First-principles data

- self-localized holes in the peroxide configuration (q = +2) in an amorphous In-Ga-O network with 1 In to every 1 Ga, on atoms within a few Å of an O site at the VBM, initial O–In bond lengths 2.04, 2.10 and 2.11 Å: HSE (remark: a learned potential made the glass; not checked against measurements, and a related check on crystals missed; one site in one model) transition level below conduction band (+2/0) 1.59 eV, transition level above valence band (+2/0) 0.96 eV
- slab model of the monoclinic Hf0.5Zr0.5O2 (111) surface (P21/c, free-standing, 5 cation layers), alternating Hf/Zr layers, coverage of 6 H2O per 49 Å² surface cell on each side: LDA on r2SCAN+rVV10 geometries (remark: not checked against measurements; some molecules are loosely bound and turn easily; sensitive to the arrangement of H) magnitude of the difference between its faces' vacuum levels 0.04 eV
- an isolated pair of neutral Ar and In atoms, lowest electronic state found, classical scattering by the repulsive part of the potential, by centre-of-mass energy: scalar-relativistic r2SCAN (remark: not checked against measurements) momentum-transfer cross section (at 100 eV) 4.43 Å², momentum-transfer cross section (at 300 eV) 2.59 Å², momentum-transfer cross section (at 1000 eV) 1.36 Å², momentum-transfer cross section (at 3000 eV) 0.666 Å²
- Co-doped m-ZrO2 (P21/c), 3.12 cat% Co, with 1.56% compensating O vacancies, σ = 0, single SQS configuration, Zr31CoO63: r2SCAN+rVV10 (remark: not checked against measurements) mean optical permittivity 4.87
- unsupported 6-cation-layer slab model of the rutile (P42/mnm) SnO2 (101) surface, adsorbate density 3 HF/27 Å² on each face: one-shot HSE06 on r2SCAN+rVV10 orbitals and geometries (remark: not checked against measurements; some molecules are loosely bound and turn easily; sensitive to the arrangement of H; a one-shot gap may be too wide; the k-mesh can miss a band edge) electron affinity (mean of both faces) 6.49 eV, computed band gap (counting any surface states) 3.3 eV
- iridium (Ir) (Fm-3m), neutral iridium vacancy (V_Ir): PBEsol on r2SCAN geometries (remark: not checked against measurements) formation energy 1.84 eV
- the reaction TiCpCl3* → TiCpCl2* + Cl* on Al-terminated γ-TiAl(110): optB88-vdW//rev-vdW-DF2 (remark: this method puts whole depositions too far uphill) reaction energy (each species adsorbed separately) -0.74 eV
- amorphous In-Zn mixed oxide with a molar In-to-Zn ratio of 2:1, O atom (bonded to 3 In and 1 Zn; to 4 In without the defect; 3.63 Å from the defect) at interstitial H (charge -1; as a hydroxyl; nearest metals Zn at 2.2 Å, In at 2.6 Å, Zn at 2.9 Å, In at 3.1 Å and In at 3.1 Å): r²SCAN (remark: not checked against measurements; a learned potential made the glass; the structure isn't a minimum in HSE06; it may ionize in a larger cell; metals trap two of the electrons, and in HSE06 such forms are almost never as stable as charge +1; includes a lasting rearrangement of the glass; without the cell's charged background, about 0.2 eV higher per unit of positive charge; with the core hole its sign may differ) initial-state O 1s binding-energy shift (relative to its element's mean in the defect-free film) 0.05 eV, initial-state O 1s binding-energy shift (relative to the same atom without the defect) -0.14 eV
- otherwise hydrogen-terminated Si(001) 2x1 surface, reaction Si3H8(g) → Si2H5* + SiH3* (dissociative adsorption) at the two atoms of one dimer (bare Ge and bare Ge), A = 2.36 nm² per surface cell: transition-state theory on HSE06-D3(BJ)//r2SCAN+rVV10 (remark: r2SCAN+rVV10 missed its lab check on barriers) log10 of the rate constant of crossing the barrier in s⁻¹ (from the adsorbed state, 800 °C) 9.9, log10 of the rate constant of crossing the barrier in s⁻¹ (from the adsorbed state, 1000 °C) 10.2
- amorphous SiO2 substrate (OH coverage 4.1 nm⁻²) on which Mo(CO)6 has reacted to give surface-bound Mo(CO)5 and free CO, reaction Mo(CO)5* + H2 → Mo(CO)4(H2)* + CO, A = 1.45 nm² per cell: r2SCAN+rVV10 (remark: not checked against measurements; a higher saddle may lie on the way; an unconfirmed saddle; one patch of a glass that a learned potential made; the slab has a lower form) activation barrier (from the adsorbed state) 1.15 eV, transition-state energy (relative to the separated reactants) 1.08 eV
- TiN(111), with a full layer of O in the places of the next N, and H on one O in three, F atom (bonded to Ti of the surface; accepting an H bond from O) of reacted NF3 (split into F2N (on Ti) and F (on Ti)), coverage 1.08 per nm²: r2SCAN ΔSCF on r2SCAN+rVV10 geometries (remark: its lab check passed, but had no case like this; an idealized termination; other products may be lower) core-level F 1s binding energy (from the Fermi level, calibrated to one measured line) 684.56 eV
- freestanding HfO2 membrane with (001) faces and 8 cation layers, derived from the polar oIII polymorph (Pca2_1), polar along c, added OH⁻/H⁺ ion pairs at 1 per 26 Å² cell, anion on the positive face and cation on the negative: r2SCAN+rVV10 (remark: not checked against measurements) change from the bulk in the spacing between cation layers 1 and 2 (counted from the polarization's positive face) -4.0 %, change from the bulk in the spacing between cation layers 2 and 3 (counted from the polarization's positive face) -0.7 %, change from the bulk in the spacing between cation layers 3 and 4 (counted from the polarization's positive face) -0.5 %, change from the bulk in the spacing between cation layers 4 and 5 (counted from the polarization's positive face) -0.2 %, change from the bulk in the spacing between cation layers 5 and 6 (counted from the polarization's positive face) -0.3 %, change from the bulk in the spacing between cation layers 6 and 7 (counted from the polarization's positive face) 0.4 %